compound  symmetry  system  measured  method  result
NiFe9  P-6m2  -  -  EAM (force field)  mean atomic volume 11.8 Å^3/atom
trigonal Al1 K1 Te2  P3m1, trigonal  using the AgAlTe2 cell parameters  -  DFT (LDA)  avg. Fermi velocity vF 1.937 10⁵ m/s
B2 FeCo  Pm-3m  -  ordered moment 3.05 μB (ordered CsCl type, for Fe, approximate)  DFT (r2SCAN)  near-Fermi-level density of states (DOS, window half-width ≈ 0.2 eV) 0.362 states/eV per atom; avg. Fermi velocity vF 5.727 10⁵ m/s; spin polarization near the Fermi level -23.54 %; highest spin magnetic moment among all atomic sites 3.048 Bohr magnetons
rhombohedral Fe4 Ge1 Si3  R3, rhombohedral  +2% (0001) biaxial strain  -  DFT-PBE  mean atomic volume 11.8 Å^3/atom
In2SeS  R3m  -  -  DFT (LDA)  elastic stiffness constant C33 50.24 GPa; elastic stiffness constant C44 14.96 GPa; Poisson's ratio from the Hill-averaged bulk and shear moduli 0.287
tetragonal Cd2 S1 Se1  P-4m2, tetragonal  +3% (110) biaxial strain  -  DFT-PBE  mean atomic volume 28.3 Å^3/atom
tetragonal Al1 Zn1  P4/mmm, tetragonal  -  -  DFT (r2SCAN)  lowest q = 0 optical phonon frequency ν_opt (minus sign if imaginary) 170.2 cm⁻¹
orthorhombic Al2 Bi3 Ga1  Imm2, orthorhombic  -  -  SevenNet-l3i5+D3(BJ) (machine-learned potential)  lowest q = 0 optical phonon frequency ν_opt (minus sign if imaginary) 28.23 cm⁻¹